r2SCAN+rVV10 run on slab model of the orthorhombic Pca21 HfO2 (101) surface (free-standing, 5 cation layers), c as the polar axis, unpassivated (remark: not checked against measurements; it may have no barrier to the lower form; only metastable; the k-mesh can miss a band edge) finished: electron affinity (from the bulk band edge, polarization's positive face) = 0.92 eV
r2SCAN+rVV10 with HSE06 band edges run on ordered AlSb0.75As0.25 (space group P-43m, No. 215), potassium in an interstitial position, ordered alloy (remark: a lower state may be missing) finished: highest stable charge = 1 e, lowest stable charge = 0.00 e
RPBE on r2SCAN geometries run on Ta5N6 (space group P63/mcm), Ca migration by the interstitial mechanism (remark: not checked against measurements; a lower path may be missing; may be a little too low, as the path may rely on the cell's periodic images) finished: migration barrier (along [001]) = 7.53 eV, solution energy at the highest saddle (against bulk Ca) = 8.08 eV
DD-PBE0 on HSE06 geometries run on ZrSiO4 (space group I41/amd), F on O's site next to F on O's site, charge +1, spin 1/2, about C2 symmetry, nucleus: Zr with 6 O at 2.14 to 2.33 Å and 2 F at 2.32 Å, with the most spin (remark: this charge is never the stable one) finished: net spin on the atom (in its Voronoi cell) = 0.741 electrons
DFT (r2SCAN) run on quartz (SiO2) (space group P3221, No. 154), zirconium substituting for silicon complexed with sulfur substituting for oxygen, net magnetization 1 μB (q = +1), 0 μB (q = 0) (remark: it has rearranged away from the named sites) finished: mass-weighted displacement ΔQ between the charge states (+1/0) = 8.40 amu^½ Å, largest displacement of an atom between the charge states (+1/0) = 0.72 Å
r2SCAN+rVV10 run on Si(100)-(2×1), with one Cl on each dimer atom, etch step (*Si)2(*SiCl)CCl + HCl(g) → (*Si)2CHCl + *SiCl2 (HCl breaking the C-Si dimer bond; C in place of the reacting Si atom), 1.18 nm² cell (remark: this method missed its lab check on barriers; a lower path may exist) finished: activation barrier (from the adsorbed state) = 1.78 eV, transition-state energy (relative to the separated reactants) = 1.62 eV, reverse barrier = 3.03 eV, overall barrier (largest rise from any state to a later one) = 1.78 eV
r2SCAN+rVV10 run on charge-compensated Sc-doped tetragonal ZrO2 (P42/nmc) with Sc on 12.5% of cation sites and vacancies on 3.12% of O sites, 0% biaxial strain relative to the polar phase's (111) plane, lowest-energy orientation for this phase, one Zr28Sc4O62 SQS cell (remark: not checked against measurements) finished: shortest edge of the pseudocubic cell = 5.077 Å, middle edge of the pseudocubic cell = 5.080 Å, longest edge of the pseudocubic cell = 5.167 Å
HISS run on zinc-blende GaAs (space group F-43m), Rh on Ga's site, net spin 1 μB at charge +1 and 2 μB at charge 0 (remark: the spin is unsure; this method missed its lab check) finished: transition level above valence band (+1/0) = 0.36 eV, transition level below conduction band (+1/0) = 1.36 eV
HSE06-D3//r2SCAN+rVV10 run on GaEt3 adsorbed on bare AlN(10-10), coverage 1.08 per nm², reacted: split into GaC4H10 (on Al and N) and C2H5 (on Al), 1 Ga-C bond opened (remark: not checked against measurements; other products may be lower) finished: reactive adsorption energy from the gas (negative if exothermic) = -3.51 eV
r2SCAN on r2SCAN+rVV10 geometries run on amorphous InGaZnO4 surface at a coverage of 6.9 OH per nm², O atom (in Cl2HHfO; bonded to H and Hf, and to Ga of the surface; donating an H bond to O) of the adsorbed product of the step O-HfCl3* + H2O → O-HfCl2(OH)* + HCl (earlier: HfCl4 binds at O-H and loses Cl as HCl), adsorbed at an areal density of 0.86/nm² (remark: one small patch, and a learned potential made the glass; the surface is metastable, as it has a lower form; the product may have lower forms) finished: Bader charge of O (ground state) = -1.33 e, Bader charge of O (with the core hole, counting its charge) = -1.00 e, adsorbate's gain of Bader electrons with the core hole (which overstates the charge transfer) = 0.29
r2SCAN on r2SCAN+rVV10 geometries run on clean Cu(111) surface, F atom (bonded to Si; one of 3 alike) of intact adsorbed SiF3, adsorbed at an areal density of 1.14/nm² finished: Bader charge of F (ground state) = -0.86 e, Bader charge of F (with the core hole, counting its charge) = -0.06 e, adsorbate's gain of Bader electrons with the core hole (which overstates the charge transfer) = 0.55, range of the initial-state F 1s shifts over the like atoms (highest less lowest) = 0.17 eV
r2SCAN ΔSCF on r2SCAN+rVV10 geometries run on hydroxylated wurtzite ZnO(10-10) slab with surface densities of 3.0 terminal OH, 3.0 bridging OH and 3.0 H2O per nm², C atom (in C5H7O2; bonded to 3 H and C; one of 2 alike) of reacted acetylacetone (enol) (split into C5H7O2 (on Zn) and H (on O)), adsorbed at an areal density of 0.75/nm² (remark: other products may be lower) finished: core-level C 1s binding energy (from the vacuum level of the adsorbate-free surface, calibrated to one measured line) = 289.99 eV
DFT (r2SCAN) run on amorphous 1:1:2 indium-gallium-zinc oxide, Ga atom (bonded to 5 O at 1.83 to 2.29 Å), sample 8, generated by quenching, no defect introduced (remark: such values missed their lab check; a learned potential made the glass) finished: quadrupole coupling C_Q of ⁷¹Ga = 17.2 MHz, field-gradient asymmetry η = 0.66
DFT (r2SCAN) run on amorphous Ga-Zn oxide (Ga:Zn = 2:1), O atom (neighbours Ga at 1.90 Å (which has 4 O), Ga at 1.91 Å (5 O), Ga at 1.94 Å (3 O); 3.02 Å from the defect) at an O vacancy holding one H (charge 0; as H on metal; the missing O was bonded to 2 Ga and 2 Zn; nearest metals Zn at 1.9 Å, Ga at 2.0 Å, Zn at 2.4 Å, Ga at 2.4 Å and Zn at 3.4 Å) (remark: a learned potential made the glass; it may ionize in a larger cell; this form is never the stable one in HSE06) finished: net s spin on the atom (in its PAW sphere) = 0.011 electrons, net p spin on the atom (in its PAW sphere) = 0.039 electrons
harmonic transition-state theory on r2SCAN+rVV10//rev-vdW-DF2 run on reaction SiIN(C(CH3)(NCH3))(CH3)* → Me-amd* + SiI* on Sc/Si-terminated ScSi(010) (axes c < a < b), Me-amd: N,N'-dimethylacetamidinate (remark: the same calculation in rev-vdW-DF2 missed its lab check on barriers; the path may rise further; the barrier may be far too high, as the path may not begin at the reactant's lowest pose; only an estimate, as no saddle converged; further bonds break past the saddle) finished: log10 of the forward rate constant in s⁻¹ (200 °C) = -1.2, log10 of the forward rate constant in s⁻¹ (300 °C) = 1.2, log10 of the forward rate constant in s⁻¹ (400 °C) = 2.9, log10 of the backward rate constant in s⁻¹ (300 °C, per site at unit coverages) = -12.8
HSE06 + transition-state theory with r2SCAN prefactors run on an interstitial N2 molecule in amorphous In-Ga-Zn oxide (In:Ga:Zn = 3:2:1), mean over sites beside voids (remark: a learned potential made the glass; not checked against measurements; a lower hop is often missed; one hop doesn't show how mobile it is) finished: log10 of the lowest-barrier hop's rate per second (charge 0, N2 moves to another place, at 100 °C) = -9.5, log10 of the lowest-barrier hop's rate per second (charge 0, N2 moves to another place, at 250 °C) = -3.3, log10 of the lowest-barrier hop's rate per second (charge 0, N2 moves to another place, at 400 °C) = 0.1
ωB97M-V/C-PCM//B3LYP-D4 run on aqueous cleavage of the Ga-O bond of Ga(OH)2(H2O)-OZn(OH)(H2O)2 (a cluster model of an oxide of In, Ga, Zn or Sn, such as IGZO or ITO) by oxalic acid, explicit solvation by 3 further H2O, 1 mol dm⁻³ etchant, mechanism in which the metal first coordinates the new ligand (remark: this method missed its lab check; the metal has fewer neighbors than in many solids, so may react far more easily than its film; the metal may hold too few waters; ωB97M-V's barriers on metals are below measured ones; forms with a further bridge, which can be much lower, were left out) finished: Gibbs energy barrier at 25 °C (largest rise from the reactants or any minimum reached first) = 60.1 kJ/mol, log10 of the Eyring rate per bond in s⁻¹ (25 °C, 1 mol/L of etchant) = 2.3
DD-PBE0 on HSE06 geometries run on alpha-Al2O3 (space group R-3c), Ag on Al's site, charge +1, spin 1/2, about C1 symmetry, nucleus: Al with 6 O at 1.82 to 1.99 Å, 2.85 Å from the atom with the most spin finished: quadrupole coupling eQVzz/h of ²⁷Al = -2.32 MHz, net spin on the atom (in its Voronoi cell) = -0.003 electrons
DFT (r2SCAN) run on unsaturated bond on a Ge atom bonded to three other Ge atoms, close to the interface of SiO2 on Ge(001), 0.7 Å into the Ge from interface 1, total charge 0, reaction: Ge• + NH3 → Ge-NH2 + H (remark: one path at one site in one model; the released atom ends up bonded, not free; the bonds that change differ from those named; the end differs between HSE06 and r2SCAN; only H's modes are counted, with one too many at the saddle; not checked against measurements) finished: zero-point correction to the forward barrier (with hydrogen) = -0.251 eV, zero-point correction to the forward barrier (with deuterium) = -0.177 eV, zero-point correction to the reverse barrier (with hydrogen) = -0.115 eV, zero-point correction to the reverse barrier (with deuterium) = -0.082 eV, zero-point correction to the reaction energy (with hydrogen) = -0.135 eV, zero-point correction to the reaction energy (with deuterium) = -0.096 eV
DFT (r2SCAN) run on amorphous-phase Ga2O3, Ga atom (bonded to 4 O; 3.38 Å from the defect) at an O vacancy holding one H (charge +1; as H on metal; the missing O was bonded to 3 Ga; nearest metals Ga at 1.7 Å, Ga at 2.1 Å, Ga at 2.3 Å, Ga at 3.3 Å and Ga at 3.3 Å) (remark: such values missed their lab check; a learned potential made the glass) finished: quadrupole coupling C_Q of ⁷¹Ga = -11.8 MHz, field-gradient asymmetry η = 0.71
r2SCAN+rVV10 run on clean Co(0001) surface, surface Co atom (bonded to H and 9 Co; level with the adsorbate-free surface's top heavy atom; one of 2 alike) beside the adsorbed product of the step H2O → OH* + H* (H2O dissociates at a bond to H), adsorbed at an areal density of 1.19/nm² (remark: the product may have lower forms) finished: bond length Co-H = 1.76 Å, shortest bond length Co-Co = 2.39 Å, longest bond length Co-Co = 2.52 Å
DFT (r2SCAN) run on rutile GeO2 (P42/mnm) with Ce on 2.08% of the Ge sites (7.5×10²⁰ cm⁻³), periodic array of neutral dopants, at the undoped r2SCAN lattice, site symmetry mmm, no spin-orbit coupling (remark: not checked against measurements; another form is close in energy, and other methods may prefer it) finished: calculated mean energy of the Ce f level in the gap (above the valence band edge) = 2.55 eV, calculated bottom of the Ce f level in the gap (above the valence band edge) = 2.55 eV, calculated top of the Ce f level in the gap (above the valence band edge) = 2.55 eV, filling of the Ce f level in the gap = 0.0 %, share on Ce of the Ce f level in the gap = 99 %
harmonic transition-state theory on r2SCAN+rVV10//rev-vdW-DF2 run on AlCl3I* → AlCl2I* + Cl* on θ-CuAl2(101) (Al/Cu-terminated) (remark: the same calculation in rev-vdW-DF2 missed its lab check on barriers) finished: log10 of the forward rate constant in s⁻¹ (200 °C) = 12.5, log10 of the forward rate constant in s⁻¹ (300 °C) = 12.5, log10 of the forward rate constant in s⁻¹ (400 °C) = 12.4, log10 of the backward rate constant in s⁻¹ (300 °C, per site at unit coverages) = 5.8
PBEsol (partly with r2SCAN force constants) + T-matrix run on 4H-SiC (space group P63mc, No. 186), bismuth substituting for carbon, 4H host, defect with net charge +1 on the hexagonal carbon lattice site (remark: not checked against measurements; the defect's scattering is probably a little low; a charged defect's resonance can depend on the cell's size; from a small supercell, whose images affect the defect strongly) finished: lowest resonant phonon-scattering frequency (sharp or broad, from the scattering phase shifts) = 2.9 THz
DFT (r2SCAN) run on InGaZnO4:P (R3m, 11.1% substitution on the Zn site, [P] = 1.4×10²¹ cm⁻³), crystalline, separate Ga and Zn layers, periodic dopants (q = 0, site sym. m), undoped r2SCAN cell, w/o SOC (remark: the same calculation in HSE06 missed its lab check; the host is distorted throughout the cell; another form is close in energy, and other methods may prefer it) finished: optical effective mass along c (undoped host with as many electrons in rigid bands) = 0.519 m_e, optical effective mass perpendicular to c (undoped host with as many electrons in rigid bands) = 0.444 m_e
RPBE run on B diffusion along the Σ11 (332)[1-10] symmetric tilt grain boundary in bcc W (remark: the same calculation in r2SCAN missed its lab check) finished: energy of the substitutional B above the most stable state of B there = 1.07 eV, energy of the interstitial B above the most stable state of B there = 0.00 eV
LAK with a full core hole on r2SCAN geometries run on amorphous In-Ga oxide (In:Ga = 1:5), O atom (neighbours Ga at 1.85 Å (which has 4 O), Ga at 1.86 Å (4 O), In at 2.18 Å (6 O)), defect-free, quenched sample 6, 1 eV broadening, energy scale calibrated to ZnO's measured peak (remark: such values missed their lab check; a learned potential made the glass) finished: onset of the O K-edge absorption (where the cross-section reaches 0.25 Mb) = 532.32 eV, centroid of the O K-edge absorption (over 528 to 548 eV) = 538.47 eV, peak energy of the O K-edge absorption (1st of 3 peaks) = 534.1 eV, peak energy of the O K-edge absorption (2nd of 3 peaks) = 536.5 eV, peak energy of the O K-edge absorption (3rd of 3 peaks) = 544.7 eV
DFT (r2SCAN) run on zinc-blende InP (space group F-43m, No. 216), silicon substituting for indium complexed with cadmium substituting for indium, charge 0, Cs symmetry, local vibrational mode: the 6th highest of 8 found about its light atoms, in a phonon gap (remark: its lab check passed, but had no case like this; further local modes may be missing) finished: isotope shift of the harmonic wavenumber (³⁰Si in place of ²⁸Si at the defect's Si) = -2.0 cm-1
RPBE on rescaled r2SCAN geometries run on Ti2N (space group P42/mnm, No. 136), S at a vacancy trap on the Ti sublattice, vacancy creation plus S insertion beside 5 Ti and 4 N, H2S dissociating to supply S and give off H2, removed Ti at the pure element's chemical potential (remark: not checked against measurements) finished: solution energy (without zero-point energy) = 2.62 eV, solution energy (with zero-point energy from r2SCAN) = 2.55 eV
ωB97X-D3(BJ) run on reactant complex of the gas-phase abstraction Rh(EtCp)(CO)2 + F → Rh(cyclo[C(CH2CH2)CHCHCHCH])(CO)2 + HF, spin doublet finished: entropy at 298 K and 1 bar relative to the separated reactants = -118.6 J/(mol K), Rh-F distance (additional bond between the two reactants) = 2.21 Å, Rh-F Mayer bond order (additional bond between the two reactants) = 0.61, total Hirshfeld charge on the first reactant's atoms = 0.45 e, net spin population on the first reactant's atoms = 0.78
r2SCAN with a full core hole run on amorphous gallium zinc oxide with an atomic Ga:Zn ratio of 1:5, O atom (neighbours Zn at 2.01 Å (which has 4 O), Zn at 2.01 Å (4 O), Zn at 2.02 Å (4 O), Zn at 2.06 Å (4 O)), sample 4, generated by quenching, no defect introduced, smeared by 1 eV, energy axis anchored to the peak position measured for ZnO (remark: such values missed their lab check; a learned potential made the glass) finished: onset of the O K-edge absorption (where the cross-section reaches 0.25 Mb) = 532.13 eV, centroid of the O K-edge absorption (over 528 to 548 eV) = 538.27 eV, peak energy of the O K-edge absorption (1st of 2 peaks) = 534.4 eV, peak energy of the O K-edge absorption (2nd of 2 peaks) = 544.2 eV
hybrid DFT (HSE06) run on MgO (space group Fm-3m, No. 225), nitrogen substituting for oxygen complexed with aluminum substituting for magnesium, charge +1, spin 1/2, about C2v symmetry, nucleus: O with 1 Al at 1.99 Å and 5 Mg at 2.10 to 2.24 Å, 2.81 Å from the atom with the most spin, mean of 4 alike finished: principal ¹⁷O hyperfine value (smallest in size) = 0.69 MHz, principal ¹⁷O hyperfine value (middle in size) = 0.74 MHz, principal ¹⁷O hyperfine value (largest in size) = -7.00 MHz, core-polarization part of the isotropic ¹⁷O hyperfine coupling = 1.82 MHz